Relaxed structures from a DFT study of the aqueous equilibrium [La(C2H5O7P2)(H2O)5] ⇌ [La(C2H4O7P2)(H2O)5]⁻ + H⁺; ligand, in any protonation state: 1-hydroxyethane-1,1-diphosphonate

They can include metastable forms and fragments. Learned potentials proposed many of the starting structures.

A dissolved species (2 C, 15 H, 1 La, 12 O and 2 P atoms, singlet), relaxed in B3LYP-D4 in a continuum of water:
32
pbc="F F F"
La 0.834 1.199 -0.79
O -0.932 -0.509 -0.954
P -0.962 -1.886 -0.26
O 0.445 -2.531 -0.329
O -2.078 -2.793 -0.724
C -1.261 -1.546 1.553
C -2.547 -0.738 1.76
O -1.341 -2.808 2.244
P 0.172 -0.646 2.29
O 0.103 -0.589 3.782
O 1.446 -1.54 1.856
O 0.265 0.691 1.564
H -2.726 -0.571 2.834
H -2.492 0.237 1.258
H -3.405 -1.291 1.348
O -1.217 2.764 -0.195
O 1.874 -0.934 -1.926
O -0.197 1.507 -3.213
O 3.043 0.539 0.55
O 1.584 3.632 -1.467
H -1.992 -3.359 1.779
H 1.236 -2.009 0.979
H -1.842 2.323 0.403
H -1.752 3.055 -0.95
H 1.424 -1.648 -1.389
H 2.824 -1.043 -1.765
H 0.395 1.806 -3.922
H -0.634 0.714 -3.564
H 2.741 -0.223 1.086
H 3.786 0.205 0.024
H 0.906 4.27 -1.744
H 2.3 3.725 -2.116

A dissolved species (2 C, 13 H, 1 La, 11 O and 2 P atoms, singlet), relaxed in B3LYP-D4 in a continuum of water:
29
pbc="F F F"
La 0.224 -1.713 0.255
O 2.089 0.02 0.188
P 1.653 0.705 -1.127
O 0.659 -0.288 -1.779
O 2.769 1.185 -2.016
C 0.621 2.197 -0.647
C 1.395 3.083 0.326
O 0.343 2.993 -1.815
P -0.995 1.633 0.061
O -0.741 0.473 1.004
O -1.53 2.823 1.011
O -1.968 1.38 -1.06
H 1.542 2.575 1.289
H 2.384 3.33 -0.09
H 0.849 4.021 0.506
O -1.294 -3.536 1.455
O -2.072 -1.4 -1.052
O 1.249 -1.898 2.679
O 0.569 -3.587 -1.556
H -0.258 2.496 -2.394
H -1.868 3.595 0.527
H -2.212 -3.621 1.153
H -1.345 -3.524 2.424
H -2.86 -1.698 -0.572
H -2.169 -0.419 -1.136
H 0.622 -1.974 3.416
H 1.836 -1.163 2.92
H 0.486 -3.302 -2.481
H 0.022 -4.386 -1.485

A dissolved species (2 C, 15 H, 1 La, 12 O and 2 P atoms, singlet), relaxed in B3LYP-D4 in a continuum of water:
32
pbc="F F F"
La -0.814 -1.225 -0.515
O -1.402 1.246 -0.692
P -0.043 1.775 -1.213
O 0.729 0.528 -1.694
O -0.129 2.916 -2.191
C 0.834 2.35 0.335
C 1.983 3.306 0.039
O -0.128 3.046 1.158
P 1.421 0.889 1.311
O 0.246 -0.063 1.455
O 1.783 1.504 2.762
O 2.691 0.286 0.781
H 1.599 4.207 -0.46
H 2.49 3.61 0.969
H 2.723 2.832 -0.619
O -0.797 -3.347 1.065
O -2.868 -0.846 1.127
O -0.257 -1.56 -3.132
O -2.887 -2.451 -1.584
O 1.72 -2.055 -0.392
H -0.972 2.566 1.09
H 1.032 1.945 3.194
H -1.579 -3.486 1.623
H -0.041 -3.404 1.672
H -2.829 0.014 1.575
H -2.951 -1.498 1.841
H 0.3 -0.755 -3.07
H 0.35 -2.282 -3.355
H -3.538 -2.884 -1.008
H -2.722 -3.08 -2.304
H 1.858 -2.795 0.218
H 2.198 -1.289 0.014

A dissolved species (2 C, 15 H, 1 La, 12 O and 2 P atoms, singlet), relaxed in B3LYP-D4 in a continuum of water:
32
pbc="F F F"
La -0.844 -1.16 -0.204
O -1.324 1.258 -0.88
P 0.102 1.662 -1.326
O 0.878 0.337 -1.488
O 0.168 2.609 -2.493
C 0.829 2.486 0.186
C 2.041 3.35 -0.142
O -0.186 3.337 0.763
P 1.251 1.209 1.457
O 0.033 0.313 1.625
O 1.469 2.059 2.814
O 2.549 0.501 1.191
H 2.825 2.751 -0.625
H 1.748 4.159 -0.827
H 2.461 3.799 0.772
O -1.257 -3.801 -0.257
O -2.21 -1.779 1.973
O -0.08 -1.892 -2.659
O -3.277 -1.333 -1.216
O 1.644 -1.983 0.31
H -1.036 2.869 0.689
H 0.694 2.589 3.07
H -1.072 -4.294 0.558
H -0.809 -4.298 -0.959
H -1.767 -1.626 2.823
H -2.611 -2.66 2.045
H 0.508 -1.105 -2.656
H 0.505 -2.661 -2.74
H -3.558 -2.197 -1.557
H -3.488 -0.699 -1.92
H 1.716 -2.632 1.027
H 2.099 -1.169 0.645

A dissolved species (2 C, 17 H, 1 La, 13 O and 2 P atoms, singlet), relaxed in B3LYP-D4 in a continuum of water:
35
pbc="F F F"
La -1.144 0.274 0.695
O 0.768 -1.593 0.189
P 0.632 -1.541 -1.358
O 0.801 -2.859 -2.06
O -0.694 -0.799 -1.643
C 1.936 -0.321 -1.926
C 3.247 -0.997 -2.31
O 1.432 0.367 -3.088
P 2.2 0.95 -0.601
O 0.824 1.5 -0.238
O 3.249 1.951 -0.963
O 2.74 0.076 0.653
H 3.667 -1.552 -1.46
H 3.076 -1.704 -3.135
H 3.987 -0.249 -2.635
O -3.047 -1.305 -0.406
O -2.442 1.752 -1.067
O -1.427 2.757 1.629
O 0.59 0.564 2.719
O -1.138 -2.081 2.031
O -3.235 0.38 2.332
H 0.477 0.498 -2.953
H 2.133 -0.716 0.72
H -3.814 -0.823 -0.752
H -2.439 -1.411 -1.169
H -2.249 1.49 -1.982
H -2.243 2.701 -1.029
H -0.695 3.325 1.338
H -1.403 2.801 2.599
H 1.467 0.596 2.294
H 0.623 -0.215 3.296
H -0.857 -2.057 2.959
H -0.334 -2.311 1.516
H -3.494 -0.462 2.738
H -3.192 1.014 3.065

A dissolved species (2 C, 19 H, 1 La, 14 O and 2 P atoms, singlet), relaxed in B3LYP-D4 in a continuum of water:
38
pbc="F F F"
La -0.338 -0.23 -1.212
O -1.209 1.103 0.793
P -0.415 1.899 1.869
O 0.544 2.882 1.208
O -1.323 2.495 2.93
C 0.583 0.601 2.82
C 2.09 0.755 2.614
O 0.281 0.762 4.22
P 0.071 -1.107 2.335
O 0.503 -1.334 0.89
O 0.51 -2.13 3.333
O -1.553 -1.056 2.37
H 2.36 0.639 1.556
H 2.413 1.752 2.946
H 2.638 -0.002 3.197
O 0.761 0.169 -3.614
O 1.266 1.832 -1.077
O -2.128 -0.548 -3.19
O -0.139 -2.719 -2.178
O -2.447 -1.677 -0.386
O 2.303 -0.995 -1.101
O -1.811 2.037 -1.692
H -0.461 1.401 4.255
H -1.826 -0.289 1.805
H 1.73 0.15 -3.65
H 0.467 -0.425 -4.321
H 2.177 1.511 -0.997
H 1.058 2.291 -0.203
H -2.642 0.276 -3.203
H -2.782 -1.247 -3.033
H 0.499 -2.807 -2.904
H 0.155 -3.36 -1.511
H -2.559 -2.521 -0.849
H -2.328 -1.911 0.551
H 2.506 -1.782 -1.629
H 2.129 -1.329 -0.199
H -1.81 2.141 -0.717
H -1.273 2.772 -2.026

A dissolved species (2 C, 15 H, 1 La, 12 O and 2 P atoms, singlet), relaxed in B3LYP-D4 in a continuum of water:
32
pbc="F F F"
La 1.116 -0.172 -0.714
O 0.484 -0.381 1.633
P -0.853 0.154 2.191
O -1.427 -0.76 3.267
O -0.74 1.635 2.521
C -2.016 0.021 0.732
C -3.411 0.552 1.035
O -1.403 0.766 -0.356
P -2.039 -1.718 0.092
O -0.694 -1.917 -0.6
O -3.247 -2.023 -0.74
O -2.113 -2.593 1.439
H -3.895 -0.056 1.813
H -3.354 1.59 1.397
H -4.039 0.526 0.132
O 3.312 -0.781 0.644
O 2.2 -2.238 -1.954
O 0.14 0.95 -2.896
O 3.16 1.019 -1.972
O 1.206 2.218 0.529
H -1.388 1.709 -0.121
H -1.844 -2.068 2.255
H 4.122 -0.297 0.419
H 3.205 -0.67 1.602
H 2.988 -2.607 -1.523
H 1.604 -2.993 -2.082
H 0.668 1.639 -3.328
H -0.744 1.332 -2.783
H 3.75 1.567 -1.431
H 3.749 0.429 -2.467
H 0.964 2.998 0.007
H 0.539 2.168 1.259

A dissolved species (2 C, 17 H, 1 La, 13 O and 2 P atoms, singlet), relaxed in B3LYP-D4 in a continuum of water:
35
pbc="F F F"
La -1.215 0.033 -1.112
O 2.235 1.199 -0.646
P 1.561 1.355 0.724
O 2.113 2.475 1.586
O 0.031 1.425 0.537
C 1.91 -0.193 1.751
C 3.09 -0.987 1.182
O 2.23 0.236 3.089
P 0.399 -1.246 1.866
O -0.067 -1.581 0.46
O -0.633 -0.655 2.788
O 0.881 -2.612 2.591
H 2.845 -1.431 0.207
H 3.372 -1.795 1.874
H 3.96 -0.326 1.051
O -3.055 0.421 -2.959
O -2.317 -2.33 -1.574
O -2.258 2.469 -0.609
O 0.247 1.86 -2.493
O 1.158 -0.85 -2.039
O -2.68 -0.074 1.081
H 2.337 1.207 3.032
H 1.438 -3.187 2.039
H -3.632 1.198 -2.888
H -3.638 -0.309 -3.22
H -2.155 -2.999 -0.89
H -3.269 -2.377 -1.759
H -1.494 2.69 -0.042
H -2.23 3.11 -1.337
H -0.111 2.754 -2.381
H 1.052 1.83 -1.918
H 1.276 -1.668 -1.53
H 1.714 -0.179 -1.555
H -3.072 0.788 1.288
H -2.022 -0.25 1.806

A dissolved species with 12 outer waters (2 C, 39 H, 1 La, 24 O and 2 P atoms, singlet), relaxed in B3LYP-D4 in a continuum of water:
68
pbc="F F F"
La -0.804 -0.618 0.087
O -1.561 1.859 -0.179
P -0.183 2.445 -0.548
O 0.739 1.239 -0.795
O -0.213 3.47 -1.66
C 0.432 3.185 1.04
C 1.549 4.199 0.823
O -0.662 3.85 1.697
P 0.993 1.807 2.155
O -0.087 0.736 2.16
O 1.067 2.489 3.612
O 2.387 1.323 1.854
H 2.389 3.742 0.282
H 1.171 5.045 0.231
H 1.922 4.582 1.785
O -0.642 -3.248 0.062
O -2.496 -1.327 1.969
O -0.419 -1.183 -2.492
O -3.257 -0.743 -0.853
O 1.816 -1.115 0.483
H -1.462 3.313 1.568
H 0.227 2.881 3.907
H -0.225 -3.503 0.93
H -0.041 -3.532 -0.666
H -1.969 -1.545 2.769
H -2.93 -2.147 1.661
H 0.314 -0.628 -2.859
H -0.096 -2.109 -2.553
H -3.515 -1.681 -0.744
H -3.242 -0.538 -1.82
H 2.167 -1.809 1.09
H 2.139 -0.268 0.866
O -3.995 2.632 -0.956
H -4.52 1.818 -0.985
H -3.106 2.343 -0.615
O 1.011 3.012 -4.079
H 1.768 3.611 -4.16
H 0.618 3.212 -3.193
O 0.372 -3.71 2.524
H 0.037 -2.936 3.03
H 1.337 -3.534 2.469
O 1.678 0.462 -3.127
H 1.421 0.803 -2.226
H 1.539 1.253 -3.692
O 0.909 -3.596 -2.176
H 1.081 -4.36 -2.745
H 1.743 -3.055 -2.157
O 3.476 -0.467 3.63
H 3.078 0.205 3.021
H 2.993 -0.364 4.464
O -2.446 2.768 -3.301
H -1.631 3.024 -2.815
H -3.135 2.808 -2.602
O -3.371 -3.338 0.186
H -3.819 -4.194 0.119
H -2.409 -3.516 0.06
O 2.94 -1.804 -1.947
H 2.614 -1.512 -1.062
H 2.669 -1.071 -2.537
O -0.463 -1.384 3.812
H -0.445 -1.175 4.757
H -0.22 -0.553 3.332
O 2.977 -2.791 2.334
H 3.812 -3.211 2.081
H 3.217 -1.998 2.884
O -2.758 -0.033 -3.469
H -1.892 -0.458 -3.282
H -2.58 0.936 -3.439

A dissolved species with 12 outer waters (2 C, 39 H, 1 La, 24 O and 2 P atoms, singlet), relaxed in B3LYP-D4 in a continuum of water:
68
pbc="F F F"
La -0.334 -0.871 0.24
O -0.846 1.508 -0.614
P 0.51 1.841 -1.28
O 1.266 0.51 -1.407
O 0.394 2.641 -2.557
C 1.366 2.845 0.037
C 2.496 3.713 -0.5
O 0.346 3.712 0.589
P 1.96 1.719 1.395
O 0.759 0.856 1.778
O 2.35 2.665 2.615
O 3.204 0.954 1.03
H 3.268 3.092 -0.973
H 2.104 4.416 -1.249
H 2.963 4.29 0.313
O -0.5 -3.529 0.083
O -1.562 -1.439 2.482
O 0.195 -1.749 -2.295
O -2.792 -0.995 -0.691
O 2.174 -1.66 0.741
H -0.491 3.21 0.577
H 1.634 3.274 2.964
H -0.497 -3.878 1.011
H 0.341 -3.818 -0.333
H -1.112 -0.999 3.236
H -2.495 -1.111 2.422
H 0.736 -0.931 -2.37
H 0.842 -2.476 -2.151
H -2.9 -1.869 -1.145
H -3.001 -0.273 -1.333
H 2.149 -2.046 1.652
H 2.678 -0.816 0.82
O 0.428 -0.437 4.088
H 0.532 0.099 4.888
H 0.631 0.157 3.318
O -3.102 1.369 -2.056
H -2.3 1.538 -1.496
H -2.725 1.396 -2.962
O -2.718 -3.561 -1.579
H -2.408 -3.651 -2.493
H -1.912 -3.677 -1.023
O -4.024 -0.588 1.744
H -4.764 -1.197 1.886
H -3.723 -0.754 0.818
O 3.993 0.365 -1.576
H 3.025 0.386 -1.747
H 3.99 0.601 -0.626
O -1.473 1.455 -4.372
H -0.753 1.788 -3.791
H -1.405 0.474 -4.364
O 0.493 4.441 3.261
H -0.288 4.097 3.722
H 0.271 4.387 2.304
O 1.807 -2.648 3.268
H 1.4 -1.863 3.712
H 2.555 -2.914 3.823
O -1.742 4.395 -2.523
H -2.479 3.784 -2.366
H -0.953 3.802 -2.538
O 1.951 -3.565 -1.202
H 2.696 -4.131 -1.45
H 2.285 -2.917 -0.538
O -0.572 -4.041 2.746
H 0.326 -3.725 2.993
H -1.102 -3.215 2.78
O -1.632 -1.355 -4.281
H -2.511 -1.484 -3.893
H -1.003 -1.6 -3.563

A dissolved species with 12 outer waters (2 C, 43 H, 1 La, 26 O and 2 P atoms, singlet), relaxed in B3LYP-D4 in a continuum of water:
74
pbc="F F F"
La 0.111 0.164 -0.132
O -1.338 0.323 2.102
P -0.742 1.691 2.546
O -0.053 2.264 1.304
O -1.726 2.605 3.241
C 0.588 1.271 3.785
C 1.707 2.318 3.787
O -0.008 1.168 5.09
P 1.271 -0.39 3.359
O 1.589 -0.363 1.875
O 2.398 -0.792 4.265
O 0.04 -1.395 3.617
H 2.258 2.318 2.837
H 1.287 3.324 3.944
H 2.413 2.104 4.604
O 0.328 -0.643 -2.651
O 2.378 1.486 -0.526
O -2.373 -0.23 -1.107
O 0.026 -3.282 -1.786
O -0.751 -2.279 0.571
O 2.174 -1.644 -0.43
O -0.39 2.357 -1.568
H -0.7 1.85 5.146
H -0.726 -1.036 3.096
H 1.179 -0.26 -2.972
H -0.395 -0.265 -3.204
H 3.215 1.195 -0.061
H 2.303 2.44 -0.379
H -3.004 0.018 -0.379
H -2.486 -1.189 -1.207
H 0.133 -2.403 -2.215
H -0.759 -3.695 -2.225
H -0.484 -2.792 -0.243
H -0.223 -2.627 1.305
H 1.778 -2.514 -0.607
H 2.31 -1.596 0.538
H 0.012 3.068 -1.045
H 0.012 2.427 -2.473
O -1.96 0.436 -3.745
H -2.31 0.291 -2.837
H -2.487 -0.144 -4.314
O -3.496 -2.581 0.954
H -2.519 -2.486 0.867
H -3.81 -1.669 1.104
O 4.517 -1.113 -1.757
H 5.046 -1.901 -1.947
H 3.695 -1.44 -1.318
O -3.801 0.259 1.136
H -2.908 0.272 1.581
H -4.105 1.187 1.246
O -3.904 3.056 1.509
H -3.52 3.121 0.606
H -3.133 2.963 2.116
O -2.224 -4.384 -2.89
H -2.98 -3.906 -2.462
H -2.313 -4.201 -3.837
O 2.716 0.643 -3.11
H 2.634 1.032 -2.204
H 3.443 -0.002 -3.007
O -4.277 -3.117 -1.606
H -4.014 -2.915 -0.67
H -4.497 -2.257 -1.996
O 4.809 -0.545 2.986
H 3.945 -0.663 3.457
H 5.202 -1.43 2.956
O 4.69 0.635 0.481
H 4.839 -0.049 -0.205
H 4.692 0.164 1.349
O 0.778 2.463 -4.024
H 1.552 1.873 -3.922
H 1.152 3.333 -4.234
O -3.067 3.024 -1.179
H -3.597 2.293 -1.531
H -2.136 2.759 -1.357

A dissolved species with 12 outer waters (2 C, 43 H, 1 La, 26 O and 2 P atoms, singlet), relaxed in B3LYP-D4 in a continuum of water:
74
pbc="F F F"
La 0.151 -0.415 -1.163
O -0.88 1.189 0.486
P -0.222 2.048 1.585
O 0.93 2.881 1.031
O -1.24 2.866 2.377
C 0.459 0.82 2.838
C 1.987 0.746 2.791
O 0.042 1.228 4.152
P -0.235 -0.865 2.524
O 0.402 -1.393 1.238
O -0.135 -1.75 3.725
O -1.814 -0.64 2.24
H 2.336 0.492 1.782
H 2.409 1.721 3.07
H 2.362 -0.014 3.491
O 1.073 -0.378 -3.672
O 1.791 1.611 -1.113
O -1.408 -0.421 -4.866
O 0.035 -2.945 -2.053
O -2.382 -1.202 -1.142
O 2.661 -1.281 -1.046
O -1.392 1.212 -2.606
H -0.621 1.937 4.042
H -1.889 -0.026 1.467
H 1.44 0.512 -3.911
H 0.252 -0.468 -4.219
H 2.688 1.269 -0.979
H 1.565 2.136 -0.29
H -1.584 0.224 -4.146
H -1.771 -1.265 -4.517
H 0.888 -3.181 -2.472
H -0.066 -3.472 -1.218
H -2.538 -1.7 -1.973
H -2.64 -1.823 -0.423
H 2.808 -1.89 -1.799
H 2.862 -1.795 -0.23
H -2.219 1.404 -2.138
H -0.978 2.096 -2.799
O -0.152 3.544 -3.086
H -0.102 4.028 -2.21
H -0.606 4.146 -3.694
O 2.44 -2.708 -3.414
H 3.004 -3.047 -4.124
H 2.046 -1.861 -3.736
O -2.946 -2.89 0.982
H -2.7 -2.198 1.631
H -3.851 -3.158 1.204
O -0.376 -3.945 0.431
H -1.337 -3.839 0.58
H -0.018 -3.104 0.795
O 2.89 -2.511 1.41
H 1.968 -2.169 1.482
H 2.8 -3.475 1.393
O -2.233 -2.688 -3.502
H -1.39 -2.972 -3.068
H -2.711 -3.496 -3.738
O 1.571 0.404 6.383
H 1.806 -0.496 6.069
H 1.028 0.763 5.652
O 1.936 2.136 -4.261
H 1.898 2.333 -5.208
H 1.238 2.702 -3.853
O -0.031 4.763 -0.707
H 0.4 4.113 -0.098
H -0.923 4.867 -0.303
O 2.037 -2.165 5.28
H 2.824 -2.15 4.716
H 1.277 -2.042 4.656
O -3.464 1.599 3.369
H -3.173 0.677 3.28
H -2.698 2.099 2.998
O -2.389 4.794 0.818
H -2.026 4.088 1.413
H -3.163 4.391 0.398
